Simulation summary

| formula | symmetry | case | theory | remark | result |
|---|---|---|---|---|---|
| Sc4PdAu2Ga | R-3m, #166 | - | HSE06 | - | electronic density of states near the Fermi level (within about 0.4 eV) 0.483 states/eV per atom |
| Pt3Al | Pm-3m | Mn substituting for Pt, 1 in 24 | PBEsol+SOC | - | electronic density of states near the Fermi level (within about 0.4 eV) 0.537 states/eV per atom; total spin magnetic moment of the cell 4.005 Bohr magnetons; largest atomic spin magnetic moment 3.482 Bohr magnetons; max. abs. orbital moment on a single atom 0.062 Bohr magnetons |
| rock-salt TiN | Fm-3m | Cr substituting for Ti, 1 in 16 | r²SCAN | - | electronic density of states near the Fermi level (within about 0.4 eV) 0.399 states/eV per atom; spin polarisation in the vicinity of the Fermi level 2.41 %; largest atomic spin magnetic moment 2.349 Bohr magnetons |
| Y5ZrN6 | C2/m, #12 | - | PBEsol | - | electronic density of states near the Fermi level (within about 0.4 eV) 0.128 states/eV per atom |
| Ti2Ir3Rh3 | P-6m2 | - | r2SCAN+rVV10 | - | electronic density of states near the Fermi level (within about 0.4 eV) 0.751 states/eV per atom |
| Sr4Mg3 | P6/mmm | neutral Sr vacancy (8-fold site), 42-atom cell | HSE06 | - | electronic density of states near the Fermi level (within about 0.4 eV) 0.873 states/eV per atom |
| La2Pt3NiGa4 | P-4m2, #115 | neutral Ni antisite on the Pt site (4-fold site), 30 atoms/cell | PBEsol | - | electronic density of states near the Fermi level (within about 0.4 eV) 0.690 states/eV per atom |
| ZrTi2VS8 | P-1, #2 | neutral native Ti interstitial, 36 atoms/cell | PBEsol | - | electronic density of states near the Fermi level (within about 0.4 eV) 0.474 states/eV per atom; spin polarisation in the vicinity of the Fermi level 24.16 %; total spin magnetic moment of the cell 4.231 Bohr magnetons; largest atomic spin magnetic moment 1.090 Bohr magnetons |
| Ge4C | P-1, #2 | - | PBEsol | - | electronic density of states near the Fermi level (within about 0.4 eV) 0.087 states/eV per atom |
| Sr3Nb2O7 | I4/mmm, #139 | Ta substitutional on Nb, on 1 of 4 sublattice sites | GAM | - | electronic density of states near the Fermi level (within about 0.4 eV) 0.261 states/eV per atom |
| In2BiO5 | C2/c, #15 | N substitutional on O (next to 2 Bi and 2 In), on 1 of 20 sublattice sites | HISS | doubtful: the average over energy may be far from the value at the Fermi level itself, and can even change the other way | electronic density of states near the Fermi level (within about 0.4 eV) 0.117 states/eV per atom |
| In3Se2 | R-3m, #166 | - | PBEsol | - | electronic density of states near the Fermi level (within about 0.4 eV) 0.297 states/eV per atom |